DFT results

| compound | symmetry | system | functional | result |
|---|---|---|---|---|
| TiVC2 | R-3m | - | PBE | lattice parameter a 2.996 Å; unit-cell edge length c 14.72 Å; ρ 5.349 g/cm3; avg. NN distance r_NN 2.108 Å; smallest interatomic separation 2.095 Å |
| Cs2PdF6 | Fm-3m | platinum substitutional on palladium (Pt(Pd)), 1 in 4 | PBEsol | lattice parameter a 8.958 Å; mean dopant–neighbour distance over the 6 closest atoms 1.944 Å; relative change in volume per atom 0.182 % |
| alpha-ditantalum carbide | - | fluorine substitutional on carbon (F(C)), 1 in 9 | PBEsol | lattice parameter a 3.102 Å; unit-cell edge length c 4.940 Å; mean dopant–neighbour distance over the 6 closest atoms 2.317 Å; relative change in volume per atom 0.722 % |
| MgZnO2 | P3m1 | Bi substituting for Mg (site 2 of 2), 1 in 8 | PBEsol | lattice parameter a 3.316 Å; unit-cell edge length c 10.46 Å; mean dopant–neighbour distance over the 4 closest atoms 2.221 Å; relative change in volume per atom 4.945 % |